Relaxed structures from a DFT study of these cases:
- C on O's site with added H near the interface of amorphous Al2O3 on amorphous InGaZnO4
- C on O's site near the interface of amorphous Al2O3 on amorphous InGaZnO4

They can include metastable forms and reference structures, such as a clean host or a free molecule. Learned potentials proposed many of the starting structures, and made any amorphous part.

A periodic cell (Al52CGa20HIn20O157Zn20, charge +2, net moment 1 μB), relaxed in r2SCAN:
271
Lattice="11 0 0 0 11 0 0 0 25.6374" pbc="T T T"
O 7.471 9.393 0.157
O 0.511 10.073 0.193
In 2.412 3.886 0.444
O 5.713 7.062 0.63
In 9.457 9.666 0.577
Zn 3.429 0.57 0.736
Zn 6.375 10.74 0.82
Ga 5.568 5.158 1.028
In 3.605 7.467 1.033
O 5.764 3.107 1.115
O 1.429 7.779 1.145
O 9.063 4.113 1.241
O 3.732 5.328 1.224
In 0.063 6.237 1.461
O 3.412 9.796 1.546
O 10.921 1.164 1.587
Zn 10.674 3.069 1.569
O 2.918 2.207 1.672
Zn 1.538 9.605 1.882
O 0.849 4.429 2.3
O 5.693 0.263 2.467
O 9.194 6.62 2.467
O 8.918 10.383 2.471
Ga 6.012 2.094 2.591
Zn 8.258 4.881 2.847
O 6.317 5.342 2.805
O 4.296 7.65 3.042
Ga 10.399 0.277 3.117
H 8.435 8.356 3.193
O 7.648 1.816 3.348
Ga 2.937 2.055 3.481
O 0.503 9.746 3.516
In 4.306 9.833 3.504
C 9.004 7.5 3.56
O 0.992 6.762 3.679
O 4.752 2.617 3.882
Ga 1.346 4.868 4.029
O 2.961 0.348 4.084
Zn 4.968 4.634 4.081
In 6.086 7.206 4.137
In 7.484 10.774 4.134
Zn 2.846 7.157 4.246
Ga 10.767 8.093 4.24
O 9.304 4.238 4.355
O 6.126 9.259 4.355
O 1.801 3.032 4.509
O 10.371 1.26 4.645
O 3.212 5.257 4.616
O 8.168 6.912 4.606
Zn 8.71 2.447 4.757
Zn 1.711 10.246 5.051
O 3.061 8.832 5.151
O 6.302 4.1 5.48
Ga 5.596 2.386 5.645
O 8.836 10.053 5.635
Zn 0.173 2.911 5.714
O 6.674 0.937 5.817
O 0.791 4.924 5.883
In 8.368 5.042 5.988
O 5.328 6.79 6.087
O 10.958 8.299 6.053
In 2.744 4.094 6.438
O 4.02 2.306 6.595
O 9.394 2.56 6.698
In 9.953 0.45 6.757
Zn 0.397 6.519 6.843
O 1.036 10.769 6.793
In 4.104 8.264 6.914
In 8.873 8.381 6.921
Zn 2.667 0.935 7.178
O 1.387 2.623 7.286
O 9.428 6.351 7.328
O 4.313 10.386 7.293
Zn 5.72 5.43 7.468
O 1.962 7.533 7.627
In 6.456 10.862 7.663
O 7.474 4.509 7.806
O 7.058 8.823 7.845
Ga 0.957 9.14 7.769
O 4.057 4.512 8.004
O 8.496 0.395 8.32
O 6.077 1.912 8.513
In 8.105 2.583 8.475
Ga 4.396 2.73 8.568
O 10.266 8.945 8.572
In 0.382 3.109 9.045
O 4.307 8.303 9.044
O 3.335 1.182 9.093
Zn 8.541 5.576 9.054
Ga 3.947 10.2 9.175
O 2.048 9.714 9.272
O 10.967 1.083 9.371
O 6.018 6.107 9.362
O 9.505 3.85 9.575
Zn 2.371 7.565 9.587
In 6.368 8.184 9.726
O 5.695 10.461 9.886
Zn 1.652 0.438 10.042
O 1.877 3.947 10.103
O 8.413 7.111 10.244
Ga 10.103 7.939 10.159
In 9.393 0.186 10.375
O 4.631 3.392 10.403
Ga 4.794 5.272 10.434
O 0.584 6.921 10.412
Zn 6.045 1.378 10.524
O 7.965 1.742 10.578
O 3.281 6.378 10.808
Ga 2.994 2.951 11.279
O 9.817 9.387 11.311
O 2.134 1.376 11.627
In 9.157 3.017 11.709
In 1.33 5.356 11.676
O 3.401 9.335 11.825
Zn 7.564 6.368 11.994
Ga 4.255 7.513 12.011
O 5.927 8.487 11.969
O 5.482 5.937 12.103
O 5.161 1.263 12.232
O 10.979 3.705 12.248
Zn 5.026 10.349 12.29
O 10.074 1.034 12.441
O 8.117 4.626 12.444
O 2.893 4.158 12.63
Ga 0.873 1.231 12.939
Ga 9.815 8.943 13.104
O 8.31 7.792 13.25
Ga 2.282 9.106 13.295
O 0.542 8.252 13.421
Zn 4.39 4.902 13.481
O 3.245 7.34 13.516
Ga 5.937 2.017 13.679
O 7.808 2.184 13.722
O 0.65 5.584 13.692
Ga 6.687 8.469 13.791
O 1.459 10.732 13.847
O 5.889 3.814 14.048
O 6.24 10.222 14.049
Al 0.037 3.986 14.063
Al 7.728 4.083 14.078
O 0.784 2.386 14.335
O 9.503 10.001 14.566
Al 0.641 6.983 14.669
In 9.292 1.109 14.787
O 9.406 3.808 14.849
O 7.441 5.596 15.06
O 3.064 9.243 15.095
O 5.718 7.626 15.231
Al 3.622 7.52 15.328
O 5.311 1.46 15.369
O 4.109 5.699 15.36
O 10.182 7.255 15.601
Al 1.87 10.439 15.592
Al 6.162 10.938 15.661
O 3.023 3.379 15.787
O 1.959 6.784 15.777
Al 5.806 5.71 15.852
Al 9.796 9.002 16.031
Al 1.355 2.494 16.068
O 0.635 4.237 16.061
Al 2.427 5.038 16.06
Al 8.626 6.505 16.056
O 7.807 0.311 16.22
O 2.187 0.973 16.295
O 8.163 8.272 16.346
Al 4.565 2.769 16.385
O 0.424 9.676 16.381
O 10.483 1.869 16.519
Al 9.788 3.585 16.68
O 5.708 4.114 16.798
O 5.506 9.769 16.797
Al 6.489 8.238 16.929
O 8.045 2.809 17.23
O 8.913 5.157 17.203
O 3.947 7.676 17.278
O 6.641 6.404 17.381
Al 7.263 4.325 17.617
O 2.687 10.162 17.733
Al 7.866 1.153 17.772
O 2.487 5.2 17.833
Al 4.155 9.324 17.833
O 4.24 1.917 17.886
Al 2.586 1.034 18.129
O 1.499 2.567 18.059
Al 0.95 9.583 18.094
Al 2.705 6.873 18.291
O 10.28 3.517 18.53
Al 10.841 1.788 18.635
Al 1.136 4.297 18.633
O 1.345 7.938 18.568
O 10.164 9.087 18.595
O 6.451 0.531 18.661
O 6.739 8.514 18.712
O 9.269 0.821 18.787
O 0.814 0.209 18.859
O 0.099 5.73 18.962
Al 7.195 6.805 19.138
O 7.457 4.704 19.339
Al 9.436 5.04 19.269
Al 10.676 7.435 19.299
Al 5.042 1.48 19.415
O 8.922 6.82 19.374
O 4.538 9.342 19.622
Al 9.447 10.3 19.663
Al 6.36 9.967 19.781
O 3.33 0.849 19.87
O 3.472 6.732 19.893
O 1.898 4.234 20.304
O 5.94 6.384 20.328
O 5.891 2.798 20.379
O 0.4 1.935 20.487
O 7.963 10.144 20.527
Al 0.905 0.221 20.747
Al 6.088 4.618 20.706
Al 4.824 7.755 20.697
O 5.546 0.322 20.91
O 1.992 9.775 20.866
Al 3.696 10.416 20.944
Al 2.958 5.472 21.003
O 0.075 7.476 21.03
O 9.715 4.712 21.054
O 10.386 10.38 21.115
Al 1.305 3.033 21.461
O 6.176 8.736 21.469
O 4.367 4.563 21.622
Al 6.45 1.68 21.692
Al 0.115 5.785 21.85
Al 1.642 8.167 21.759
O 3.607 8.301 21.956
O 1.896 6.331 22.103
Al 7.598 9.491 22.113
O 8.158 2.108 22.172
Al 8.71 3.861 22.22
O 7.128 4.714 22.217
O 2.705 2.396 22.386
O 0.925 0.45 22.612
O 0.612 4.085 22.645
O 3.809 10.882 22.772
Al 4.098 3.34 22.881
Al 10.61 10.166 22.87
O 9.061 9.009 23.003
O 5.536 2.288 23.099
O 7.032 10.96 23.118
Al 2.442 0.877 23.283
O 0.758 8.819 23.298
O 10.239 6.062 23.368
O 5.071 6.467 23.525
Al 6.577 5.698 23.59
Al 4.115 7.884 23.573
Al 8.315 1.153 23.717
Al 5.298 10.738 23.713
O 9.224 3.774 23.937
Al 9.379 7.458 23.856
O 7.656 7.032 24.145
Al 10.944 4.34 24.241
O 5.346 9.049 24.241
O 9.826 0.335 24.264
O 3.982 3.408 24.65
O 2.834 8.008 24.74
O 2.142 0.864 24.969
Al 5.582 2.514 25.008
O 6.577 4.587 25.005
Al 1.079 8.405 25.035
O 7.46 1.94 25.056
Al 6.546 8.049 25.118
O 5.131 0.701 25.223
O 0.363 2.795 25.258
Al 0.419 0.965 25.446
Ga 8.139 3.634 25.429
O 0.909 5.301 25.387
O 10.212 7.851 25.389

A periodic cell (Al52CGa20HIn20O157Zn20, charge +1), relaxed in r2SCAN:
271
Lattice="11 0 0 0 11 0 0 0 25.6374" pbc="T T T"
Ga 8.193 3.57 0.016
O 7.632 9.419 0.171
O 0.377 9.841 0.164
In 2.658 3.861 0.533
Zn 3.501 0.455 0.709
O 5.747 7.199 0.658
Zn 6.582 10.829 0.764
In 9.47 8.596 0.895
O 5.816 3.114 1.094
Ga 5.716 5.297 1.076
In 3.652 7.529 1.081
O 1.466 7.669 1.088
In 0.228 6.039 1.248
O 3.867 5.371 1.304
O 9.257 6.444 1.518
O 10.911 0.944 1.599
Zn 10.877 2.874 1.553
O 8.999 3.555 1.642
O 3.322 9.714 1.608
O 2.954 2.114 1.677
Zn 1.424 9.529 1.815
O 5.473 0.285 2.206
O 0.957 4.332 2.262
Ga 5.852 2.049 2.547
Zn 8.408 5.372 2.796
O 6.404 5.475 2.857
C 9.172 8.878 2.992
O 4.352 7.663 3.143
H 8.234 8.339 3.126
O 8.903 10.294 3.139
Ga 10.498 0.263 3.228
Ga 2.926 2.04 3.505
In 4.328 9.856 3.495
O 7.304 1.785 3.614
Zn 8.88 2.789 3.585
O 0.656 9.834 3.577
O 0.861 6.747 3.664
O 4.695 2.7 3.875
Zn 4.941 4.743 4.009
Ga 1.256 4.849 4.039
Ga 10.656 8.16 4.116
O 3.079 0.387 4.227
Zn 2.778 7.163 4.24
O 9.275 4.497 4.316
O 10.17 1.565 4.43
In 6.096 7.346 4.375
O 1.74 2.988 4.491
O 6.122 9.44 4.463
O 3.127 5.248 4.564
In 7.541 10.938 4.647
Zn 1.776 10.263 5.114
O 7.933 6.988 5.229
O 3.033 8.808 5.183
O 6.16 4.218 5.525
Ga 5.608 2.458 5.61
Zn 0.098 2.743 5.727
O 0.739 4.838 5.892
In 8.258 5.044 6.003
O 10.834 8.194 5.956
O 8.896 10.192 6.032
O 6.627 1.062 6.156
O 5.087 6.779 6.153
In 2.704 4.035 6.384
O 4.04 2.307 6.599
Zn 0.306 6.459 6.778
In 8.74 8.244 6.832
O 1.003 10.72 6.828
In 3.967 8.262 6.998
Zn 2.714 0.877 7.17
O 9.692 2.498 7.19
In 9.958 0.382 7.34
O 1.439 2.521 7.254
Zn 5.626 5.374 7.423
O 4.211 10.365 7.409
O 9.451 6.264 7.458
O 1.871 7.498 7.627
Ga 0.866 9.069 7.725
O 7.412 4.455 7.817
O 6.969 8.824 7.876
In 6.335 10.861 7.874
O 3.94 4.504 8.017
O 10.173 8.977 8.524
O 8.29 0.388 8.645
In 7.992 2.585 8.588
Ga 4.285 2.722 8.569
O 5.968 1.94 8.689
In 0.189 3.088 8.846
O 3.249 1.162 9.127
Zn 8.497 5.562 9.071
O 4.22 8.281 9.125
O 5.928 6.064 9.323
O 1.93 9.673 9.295
Ga 3.829 10.16 9.313
O 10.808 1.017 9.386
Zn 2.232 7.576 9.614
O 9.404 3.876 9.685
In 6.302 8.123 9.714
Zn 1.538 0.441 9.985
O 1.628 3.95 10.031
O 5.582 10.458 10.009
Ga 9.982 8.01 10.135
O 8.31 7.137 10.244
O 4.454 3.403 10.41
Ga 4.662 5.268 10.374
O 0.45 6.978 10.424
In 9.236 0.262 10.614
Zn 5.902 1.487 10.616
O 7.84 1.839 10.768
O 3.16 6.371 10.797
Ga 2.78 3.009 11.201
O 9.726 9.404 11.368
O 2.015 1.395 11.561
In 1.189 5.386 11.639
In 9.119 3.132 11.74
O 3.403 9.337 11.765
O 5.387 5.906 12.046
Zn 7.473 6.41 11.999
Ga 4.213 7.491 11.978
O 5.924 8.429 11.989
Zn 5.069 10.326 12.239
O 5.093 1.252 12.315
O 10.956 3.699 12.297
O 10.025 1.046 12.538
O 8.073 4.705 12.496
O 2.768 4.191 12.587
Ga 0.85 1.263 12.942
Ga 9.804 8.941 13.176
O 8.309 7.782 13.293
Ga 2.295 9.126 13.257
Zn 4.315 4.855 13.437
O 0.551 8.295 13.422
O 3.223 7.37 13.495
Ga 5.923 2.037 13.703
O 0.56 5.652 13.666
O 7.785 2.226 13.787
Ga 6.692 8.476 13.813
O 1.509 10.769 13.795
O 5.85 3.841 14.046
O 6.282 10.237 14.037
Al 0.056 4.024 14.097
Al 7.706 4.106 14.109
O 0.818 2.415 14.326
Al 0.649 7.028 14.674
O 9.526 9.991 14.652
In 9.291 1.1 14.783
O 9.41 3.849 14.854
O 3.127 9.284 15.049
O 7.436 5.615 15.079
O 5.71 7.637 15.226
O 4.108 5.724 15.32
Al 3.638 7.551 15.302
O 5.321 1.466 15.391
Al 1.938 10.489 15.522
O 10.224 7.293 15.659
Al 6.187 10.948 15.653
O 3.059 3.408 15.759
Al 5.795 5.736 15.839
O 1.981 6.812 15.761
Al 1.395 2.522 16.042
O 0.679 4.271 16.002
Al 2.455 5.066 16.043
Al 8.656 6.532 16.026
O 7.818 0.344 16.219
Al 9.844 9.03 16.183
O 2.25 1.007 16.259
O 8.166 8.271 16.336
O 0.536 9.695 16.308
Al 4.589 2.796 16.376
O 10.503 1.889 16.483
Al 9.782 3.593 16.658
O 5.713 4.143 16.779
O 5.547 9.775 16.785
Al 6.508 8.237 16.931
O 8.046 2.858 17.233
O 8.923 5.187 17.19
O 3.966 7.7 17.272
O 6.617 6.416 17.388
Al 7.255 4.384 17.608
O 2.78 10.219 17.723
Al 7.878 1.197 17.759
O 2.526 5.211 17.819
Al 4.213 9.339 17.837
O 4.284 1.98 17.897
O 1.543 2.595 18.01
Al 1.056 9.622 18.003
Al 2.649 1.08 18.097
Al 2.728 6.888 18.279
O 10.33 3.537 18.45
O 10.15 9.116 18.361
O 1.376 7.982 18.501
O 6.468 0.571 18.637
Al 10.878 1.805 18.582
Al 1.161 4.31 18.612
O 9.306 0.844 18.727
O 6.748 8.529 18.71
O 0.857 0.218 18.771
O 0.132 5.766 18.838
Al 7.22 6.817 19.14
Al 9.464 5.067 19.167
Al 10.712 7.46 19.189
O 7.469 4.791 19.32
O 8.962 6.87 19.315
Al 5.104 1.557 19.431
O 4.579 9.391 19.626
Al 9.497 10.305 19.557
Al 6.396 10.014 19.767
O 3.357 0.933 19.867
O 3.47 6.752 19.893
O 1.872 4.25 20.321
O 0.457 1.923 20.39
O 5.978 2.869 20.387
O 5.974 6.435 20.364
O 8.025 10.173 20.453
Al 0.994 0.21 20.647
Al 4.852 7.796 20.7
Al 6.175 4.675 20.768
O 2.102 9.769 20.778
O 5.616 0.412 20.895
O 9.806 4.638 20.86
O 0.164 7.494 20.904
Al 3.753 10.509 20.903
Al 2.97 5.477 21.012
O 10.487 10.33 20.974
Al 1.287 2.992 21.452
O 6.197 8.828 21.451
O 4.393 4.585 21.625
Al 6.59 1.776 21.709
Al 0.088 5.775 21.683
Al 1.71 8.167 21.69
O 3.636 8.203 21.979
O 1.837 6.269 22.105
Al 7.654 9.563 22.058
O 8.26 2.282 22.251
O 7.215 4.81 22.284
Al 8.946 4.197 22.374
O 1.009 0.477 22.467
O 2.695 2.458 22.475
O 0.418 3.953 22.618
O 3.856 10.913 22.714
Al 10.666 10.193 22.765
Al 4.146 3.364 22.89
O 9.781 5.972 22.872
O 9.127 9.034 22.859
O 7.111 0.034 23.055
O 5.598 2.338 23.089
O 0.874 8.881 23.174
Al 2.461 0.852 23.289
O 5.106 6.414 23.619
Al 9.354 7.441 23.616
Al 4.184 7.856 23.596
Al 5.364 10.762 23.629
Al 8.432 1.222 23.697
Al 6.664 5.745 23.689
O 9.948 0.376 24.072
O 7.669 7.162 24.141
O 9.306 3.829 24.189
O 5.403 9.082 24.192
Al 0.094 3.889 24.316
O 4.082 3.406 24.667
O 2.894 8.008 24.739
Al 1.128 8.384 24.908
O 2.12 0.594 24.959
Al 5.642 2.457 25.003
O 10.452 7.574 24.985
O 7.507 1.909 25.077
Al 6.598 8.166 25.136
O 5.169 0.681 25.151
O 6.787 4.734 25.178
O 0.382 2.478 25.299
O 1.091 4.999 25.254
Al 0.336 0.653 25.432

A periodic cell (Al52CGa20HIn20O157Zn20, charge +1), relaxed in r2SCAN:
271
Lattice="11 0 0 0 11 0 0 0 25.6374" pbc="T T T"
O 7.581 9.443 0.075
O 0.464 10.063 0.233
In 2.482 3.882 0.452
O 5.782 7.112 0.633
Zn 3.455 0.551 0.723
In 9.515 9.29 0.767
Zn 6.628 10.833 0.88
In 3.674 7.515 1.036
O 5.774 3.14 1.147
Ga 5.631 5.213 1.099
O 1.529 7.789 1.094
O 3.786 5.363 1.208
In 0.182 6.237 1.292
O 9.078 4.283 1.352
Zn 10.653 3.103 1.549
O 10.855 1.192 1.583
O 3.365 9.808 1.588
O 2.928 2.193 1.687
O 9.53 7.443 1.76
Zn 1.49 9.571 1.916
O 0.876 4.449 2.24
O 8.724 10.433 2.413
O 5.668 0.231 2.458
Ga 5.892 2.084 2.6
O 6.315 5.388 2.9
Ga 10.263 0.235 3.03
Zn 8.409 5.367 3.008
C 9.014 7.279 3.109
O 4.302 7.647 3.084
H 8.203 8.013 3.223
O 7.505 1.818 3.404
Ga 2.81 2.033 3.497
O 0.31 9.676 3.462
In 4.213 9.826 3.545
O 0.942 6.739 3.663
O 4.643 2.587 3.905
Ga 1.285 4.868 4.009
O 2.808 0.323 4.097
Zn 4.941 4.626 4.072
In 7.354 10.764 4.117
Zn 2.815 7.109 4.221
Ga 10.534 7.916 4.191
In 6.043 7.221 4.336
O 10.249 1.255 4.539
Zn 8.736 2.592 4.522
O 1.642 3.009 4.506
O 9.347 4.367 4.452
O 5.973 9.294 4.513
O 3.149 5.178 4.553
Zn 1.511 10.17 4.993
O 2.888 8.812 5.122
O 7.681 6.869 5.534
O 6.157 4.082 5.583
O 8.682 9.98 5.565
Ga 5.491 2.363 5.652
O 6.531 0.898 5.822
Zn 0.062 3.035 5.791
O 0.81 4.965 5.913
O 10.749 8.231 6.008
In 8.307 4.991 6.137
O 4.908 6.738 6.118
In 2.703 4.084 6.431
In 9.787 0.449 6.492
O 3.915 2.268 6.62
O 9.294 2.588 6.62
In 8.677 8.223 6.814
O 0.863 10.765 6.761
Zn 0.316 6.525 6.885
In 3.854 8.285 6.934
Zn 2.511 0.943 7.202
O 1.283 2.627 7.327
O 4.161 10.389 7.299
Zn 5.62 5.433 7.421
O 9.489 6.262 7.55
In 6.327 10.826 7.617
O 1.795 7.629 7.669
Ga 0.781 9.209 7.825
O 7.366 4.463 7.92
O 3.982 4.471 8.028
O 7.045 8.88 7.955
O 8.439 0.418 8.13
O 6.019 1.856 8.54
In 8.05 2.536 8.451
Ga 4.34 2.699 8.583
O 10.102 9.033 8.658
O 3.242 1.178 9.126
In 0.34 3.067 9.139
Zn 8.521 5.492 9.137
O 4.18 8.339 9.063
Ga 3.849 10.231 9.188
O 5.895 6.146 9.31
O 1.924 9.75 9.305
O 10.93 1.09 9.617
O 9.426 3.729 9.597
Zn 2.286 7.638 9.633
In 6.255 8.175 9.738
O 5.607 10.444 9.884
In 9.315 10.893 9.988
O 1.886 3.922 10.102
Zn 1.613 0.413 10.21
Ga 10.011 7.877 10.182
O 8.338 7.055 10.289
O 4.621 3.385 10.403
Ga 4.731 5.267 10.402
O 0.528 6.919 10.418
Zn 6.059 1.308 10.531
O 8.011 1.483 10.562
O 3.231 6.399 10.805
Ga 3.003 2.943 11.299
O 9.783 9.369 11.323
In 1.345 5.361 11.645
O 2.17 1.379 11.736
In 9.132 2.787 11.737
O 3.364 9.344 11.84
Zn 7.553 6.275 12.015
Ga 4.235 7.509 12.01
O 5.893 8.495 11.965
O 10.934 3.704 12.108
O 5.469 5.931 12.063
O 5.17 1.264 12.239
Zn 4.999 10.349 12.316
O 8.132 4.513 12.4
O 2.918 4.2 12.6
O 10.133 1.107 12.803
Ga 0.956 1.262 13.105
Ga 9.813 8.921 13.118
O 8.307 7.75 13.23
Ga 2.287 9.107 13.341
O 0.559 8.236 13.421
Zn 4.402 4.915 13.491
O 3.26 7.326 13.527
Ga 5.934 2.029 13.69
O 0.65 5.553 13.676
O 7.798 2.172 13.761
Ga 6.702 8.458 13.774
Al 10.993 3.962 13.869
O 1.509 10.734 13.942
O 5.901 3.828 14.044
O 6.255 10.213 14.036
Al 7.763 4.054 14.068
O 1.003 2.604 14.334
O 9.509 9.92 14.604
Al 0.674 6.949 14.661
In 9.306 1.046 14.811
O 9.483 3.837 14.824
O 7.481 5.577 15.039
O 3.133 9.232 15.101
O 5.761 7.62 15.22
Al 3.672 7.511 15.338
O 5.326 1.449 15.377
O 4.161 5.703 15.372
O 10.228 7.211 15.607
Al 1.963 10.424 15.68
Al 6.188 10.927 15.651
O 3.083 3.404 15.839
O 2 6.768 15.762
Al 5.857 5.687 15.854
Al 1.41 2.532 16.101
Al 2.495 5.053 16.116
Al 8.665 6.473 16.051
Al 9.855 8.953 16.066
O 7.828 0.279 16.223
O 2.248 1.001 16.299
O 10.549 1.871 16.436
Al 4.606 2.756 16.418
O 0.71 4.264 16.383
O 8.216 8.23 16.364
O 0.485 9.641 16.39
Al 9.865 3.578 16.672
O 5.762 4.092 16.797
O 5.554 9.757 16.792
Al 6.539 8.225 16.927
O 8.09 2.771 17.197
O 8.934 5.124 17.193
O 3.996 7.68 17.284
O 6.668 6.397 17.374
Al 7.314 4.274 17.621
O 2.735 10.152 17.682
Al 7.908 1.129 17.77
Al 4.213 9.325 17.84
O 4.291 1.905 17.919
O 2.617 5.222 17.878
Al 2.631 1.031 18.145
O 1.548 2.537 18.097
Al 0.998 9.558 18.104
Al 2.785 6.886 18.333
O 10.282 3.474 18.534
Al 1.155 4.314 18.495
O 1.401 7.922 18.575
O 10.204 9.061 18.573
O 6.495 0.523 18.667
O 9.336 0.793 18.745
Al 10.898 1.784 18.68
O 6.795 8.506 18.709
O 0.876 0.19 18.839
O 0.115 5.721 18.892
Al 7.238 6.789 19.127
O 7.49 4.678 19.334
Al 9.474 5.008 19.258
Al 10.713 7.407 19.282
O 8.959 6.797 19.37
Al 5.09 1.463 19.453
O 4.599 9.34 19.616
Al 9.506 10.288 19.649
Al 6.417 9.959 19.786
O 3.369 0.818 19.89
O 3.535 6.752 19.93
O 1.896 4.265 20.273
O 5.998 6.374 20.329
O 5.944 2.781 20.413
O 0.453 1.912 20.472
O 8.021 10.184 20.519
Al 0.998 0.202 20.72
Al 6.143 4.607 20.725
Al 4.902 7.754 20.708
O 2.058 9.739 20.808
O 5.595 0.312 20.923
O 9.765 4.68 21.021
Al 2.999 5.457 20.992
O 0.136 7.44 21.005
Al 3.756 10.378 20.983
O 10.468 10.37 21.076
Al 1.366 3.021 21.42
O 6.261 8.745 21.446
O 4.414 4.556 21.615
Al 6.522 1.659 21.73
Al 1.698 8.165 21.733
Al 0.18 5.741 21.81
O 3.693 8.356 21.946
O 1.957 6.329 22.107
Al 7.656 9.541 22.113
O 8.217 2.155 22.187
O 7.181 4.74 22.239
Al 8.774 3.905 22.253
O 2.766 2.413 22.381
O 1.027 0.462 22.543
O 0.643 4.038 22.617
Al 10.677 10.213 22.844
O 3.875 10.909 22.808
Al 4.16 3.341 22.887
O 9.13 9.03 22.941
O 7.092 0.029 23.108
O 5.603 2.3 23.129
O 0.882 8.898 23.229
Al 2.492 0.897 23.296
O 10.213 5.989 23.267
O 5.13 6.488 23.498
Al 6.636 5.722 23.618
Al 4.2 7.924 23.562
Al 8.406 1.229 23.744
Al 9.448 7.451 23.733
Al 5.368 10.781 23.758
O 9.253 3.76 23.993
O 7.728 7.057 24.141
O 9.938 0.426 24.156
Al 10.998 4.277 24.218
O 5.438 9.075 24.217
O 4.027 3.394 24.657
O 2.926 8.076 24.722
O 2.125 0.829 24.976
Al 5.639 2.535 25.041
Al 1.164 8.465 24.969
O 7.535 1.98 25.12
O 6.625 4.627 25.054
O 10.433 7.821 25.129
Al 6.631 8.093 25.116
O 5.209 0.718 25.28
O 0.372 2.782 25.277
O 1.028 5.259 25.281
Al 0.37 0.931 25.444
Ga 8.192 3.702 25.526
